First-principles data

Q: What does HSE06 hybrid DFT give for hexagonal ordered Nb2In0.5Ga0.5C in P-6m2, no. 187?
A: The density of states within about 0.2 eV of the Fermi level is 0.322 states/eV per atom.

Task: estimate the HSE12+SOC result for tetragonal intermetallic Au5Zn4Al in P4/mmm, no. 123 (using the Pd5Zn4Al cell parameters).
Answer: density of states within about 0.2 eV of the Fermi level 0.179 states/eV per atom

Task: estimate the r2SCAN meta-GGA result for CrOF2 in P4/mmm (remark: not the ground state).
Answer: density of states within about 0.2 eV of the Fermi level 0.149 states/eV per atom, spin polarisation near the Fermi level 100 %, shear modulus (Hill average) 81.56 GPa, Young's modulus (Hill average) 207.0 GPa, elastic constant C11 350.8 GPa and elastic constant C12 21.42 GPa

Q: What does WC give for hexagonal ordered Hf0.5Zr0.5 in P-6m2, no. 187 (+1% isotropic strain within the (0001) plane)?
A: The density of states within about 0.2 eV of the Fermi level is 0.973 states/eV per atom and the mean Fermi velocity is 3.043 10⁵ m/s.

Q: What does optB88-vdW give for tetragonal intermetallic La2Ir3CuGa4 in P-4m2, no. 115 (+1% isotropic strain within the (110) plane)?
A: The density of states within about 0.2 eV of the Fermi level is 0.714 states/eV per atom.

Task: estimate the DFT (PBEsol) result for orthorhombic KNi2Sb2P2 in Immm, no. 71 (+1.5% shear, axes [010] and [001]).
Answer: density of states within about 0.2 eV of the Fermi level 0.415 states/eV per atom, energy relative to the unstrained cell 0.310 meV/atom and shear stress 0.261 GPa

Task: estimate the rev-vdW-DF2 result for rhombohedral Nb4SiC5 in R3m, no. 160.
Answer: density of states within about 0.2 eV of the Fermi level 0.653 states/eV per atom

Q: What does SCAN+rVV10 give for cubic intermetallic MgCo2 in Fd-3m, no. 227?
A: The density of states within about 0.2 eV of the Fermi level is 0.804 states/eV per atom, the spin polarisation near the Fermi level is -61.36 % and the largest spin moment on one atom is 1.727 μB.

Q: What does LAK give for CoPdSi2 in P21?
A: The density of states within about 0.2 eV of the Fermi level is 0.408 states/eV per atom.

Q: What does DFT (PBEsol) give for tetragonal palladium telluride Pd8Te in I4/mmm, no. 139 (uniaxial strain ε = +2.25% along [110])?
A: The density of states within about 0.2 eV of the Fermi level is 1.030 states/eV per atom, the energy relative to the unstrained cell is 1.023 meV/atom and the uniaxial stress, positive in tension is 1.194 GPa.

Task: estimate the HSE06 hybrid DFT result for A15 V3Pt in Pm-3n (at 3 GPa).
Answer: density of states within about 0.2 eV of the Fermi level 0.892 states/eV per atom

Task: estimate the AM05+U result for MgScIr4 in F-43m (on the lattice of MgYIr4).
Answer: density of states within about 0.2 eV of the Fermi level 0.925 states/eV per atom

Task: estimate the rSCAN result for tetragonal strontium nickel phosphide SrNi2P2 in I4/mmm, no. 139 (+2.4% isotropic strain within the (110) plane).
Answer: density of states within about 0.2 eV of the Fermi level 0.615 states/eV per atom

Q: What does DFT (PBEsol) give for tetragonal intermetallic Fe7Sn in I4/mmm, no. 139 (uniaxial strain ε = -2% along [001])?
A: The density of states within about 0.2 eV of the Fermi level is 0.908 states/eV per atom, the spin polarisation near the Fermi level is -13.72 %, the largest spin moment on one atom is 2.442 μB, the magnetocrystalline anisotropy (positive for an easy axis) is 0.043 meV/atom, the magnetocrystalline anisotropy per volume (positive for an easy axis) is 0.575 MJ/m³ and the orbital moment of the most magnetic element is 0.056 μB.

Q: What does LAK give for monoclinic chromium ruthenium iron phosphide CrRuFe2P4 in Pm, no. 6?
A: The density of states within about 0.2 eV of the Fermi level is 0.288 states/eV per atom, the spin polarisation near the Fermi level is -32.10 % and the largest spin moment on one atom is 1.609 μB.

Task: estimate the rVV10+U+SOC result for L12 ErPt3 (remark: doubtful).
Answer: density of states within about 0.2 eV of the Fermi level 0.687 states/eV per atom

Task: estimate the r2SCAN+SOC result for trigonal intermetallic Ni2AuIn2 in P3m1, no. 156 (at a pressure of 8 GPa).
Answer: density of states within about 0.2 eV of the Fermi level 0.474 states/eV per atom

Task: estimate the DFT-LDA result for ReFe2Si in Fm-3m.
Answer: density of states within about 0.2 eV of the Fermi level 0.831 states/eV per atom, mean Fermi velocity 2.716 10⁵ m/s, spin polarisation near the Fermi level 60.79 % and largest spin moment on one atom 1.119 μB

Q: What does r2SCAN meta-GGA give for orthorhombic intermetallic Co3Pt3NiSn in Amm2, no. 38 (remark: doubtful)?
A: The density of states within about 0.2 eV of the Fermi level is 0.707 states/eV per atom.

Q: What does HSE06 hybrid DFT give for rhombohedral GeSb2Se2Te2 in R-3m, no. 166?
A: The density of states within about 0.2 eV of the Fermi level is 0.429 states/eV per atom.

Q: What does DFT-LDA give for tetragonal intermetallic FePt2Rh in I-4m2, no. 119?
A: The density of states within about 0.2 eV of the Fermi level is 1.273 states/eV per atom, the mean Fermi velocity is 2.740 10⁵ m/s, the spin polarisation near the Fermi level is 3.12 %, the largest spin moment on one atom is 2.863 μB, the magnetocrystalline anisotropy (positive for an easy axis) is -0.974 meV/atom and the magnetocrystalline anisotropy per volume (positive for an easy axis) is -11.52 MJ/m³.

Q: What does LAK give for tetragonal intermetallic AuCu2Li in I-4m2, no. 119 ((110) in-plane biaxial strain of +2.4%, no out-of-plane cell relaxation)?
A: The density of states within about 0.2 eV of the Fermi level is 0.258 states/eV per atom and the mean Fermi velocity is 10.23 10⁵ m/s.

Task: estimate the optB86b-vdW result for tetragonal calcium palladium gallium germanide CaPdGa2Ge in I4mm, no. 107.
Answer: density of states within about 0.2 eV of the Fermi level 0.329 states/eV per atom

Q: What does r2SCAN meta-GGA give for La2Ag2Cu in C2/m?
A: The density of states within about 0.2 eV of the Fermi level is 0.764 states/eV per atom.